First-principles data

Compound & Space group & System & Method & Result \\
\hline
BaSrHfSnO6 & P42/m & - & DFT-PBE & computed energy band gap 3.8 eV \\
Si3CSn2 & P3m1 & at 8 GPa & DFT-PBE & average volume per atom 17 Å³ per atom \\